Calculated properties

According to DFT (LDA), LuScMn4C4 (space group #22) (remark: doubtful: it includes the strain energy of another functional's geometry) has a mixing energy relative to ScMn2C2 and LuMn2C2 in the Fddd structure of 2.304 meV/atom.